First-principles data

With PBEsol0, we obtain for I6VZr (No. 162) (at a pressure of 4 GPa) (remark: not the ground state) a computed VBM–CBM gap of 1.9 eV.

Calculations on Ga2Al2As3Sb (Cmm2) (+2% uniaxial strain along [010]) with MN15 yield a computed Eg^dir of 2.239 eV, a strain-induced change in total energy of 2.850 meV per atom and a σ_uniaxial (tensile > 0) of 1.987 GPa.

Calculations on C2InTi3 MAX phase with PET-MAD-S 1.6 (machine-learned potential) yield a heat of formation of -0.9 eV atom⁻¹.

Calculations on Al3As3GaP (No. 8) (-1.5% (010) biaxial strain) with GFN1-xTB (tight binding) yield an average volume per atom of 22 Å3/atom.

With PBEsol+DMFT, we obtain for Cr2O6Pb (No. 162) a computed VBM–CBM gap of 0.0 eV.

With MACE-MPA-0 (machine-learned potential), we obtain for Hf2NTi (No. 194) a bulk modulus B of 169 GPa.

With SG4, we obtain for GaSc2Zn (No. 123) an elastic stiffness constant C13 of 70.74 GPa, an elastic stiffness constant C33 of 113.5 GPa, an elastic stiffness constant C44 of 82.93 GPa, an isotropic Poisson ratio (VRH) of 0.259, a longitudinal wave speed cL in a polycrystal of 5.400 km/s and a polycrystalline transverse sound velocity of 3.079 km/s.

With PBEsol, we obtain for AgBiF2Se (No. 63) a mean clamped-ion dielectric constant of 5.729 and a static refractive index n(0) averaged over directions of 2.394.